DFT results

Task: estimate the DFT (PBEsol) result for Hf<sub>2</sub>SiNi<sub>4</sub>Ge<sub>4</sub> in Immm.
Answer: average DOS within approximately ±0.4 eV of the Fermi level 0.453 states/eV per atom, polycrystalline shear modulus in the Voigt-Reuss-Hill approximation 67.85 GPa, Young's modulus E in the Hill approximation 177.4 GPa, Hill-averaged Poisson ratio 0.307, v<sub>L</sub> (polycrystal) 5.082 km/s and aggregate shear-wave velocity V<sub>S</sub> 2.681 km/s